DFT results

Within Boltzmann equation in PET-MAD (on a structure that the potential relaxed and DFT didn't), tetragonal PtTiO₄ (platinum titanium oxide) (I4₁md) (temperature: 300, grain: 20) is found to have a cutoff MFP giving half of the total lattice thermal conductivity at 300 K by the BTE with a machine-learned force field of 54.7 nm and a direction-averaged κ_L for 20 nm grains at 300 K from the phonon BTE with an MLIP of 4.7 W/(m·K).
orthorhombic BiRhS (bismuth rhodium sulfide) (Pca2₁) (temperature: 300) was studied in Boltzmann equation in PET-OMAD (on a structure that the potential relaxed and DFT didn't), where its cutoff MFP giving half of the total lattice thermal conductivity at 300 K by the BTE with a machine-learned force field equals 219.6 nm.